Calculated properties

[r²SCAN ΔSCF] non-crystalline InGaZnO4, O atom (of a hydroxyl; neighbours Ga at 2.02 Å (which has 6 O), In at 2.23 Å (5 O), In at 2.48 Å (5 O); H at 0.981 Å; 0.98 Å from the defect) at interstitial H (charge +1; as a hydroxyl; nearest metals In at 2.3 Å, Ga at 2.4 Å, In at 2.5 Å, Ga at 2.6 Å and Ga at 2.9 Å) (remark: a learned potential made the glass; without the cell's charged background, about 0.2 eV higher per unit of positive charge): core-electron binding energy shift ΔCEBE of O 1s from the O mean in the defect-free film = 1.30 eV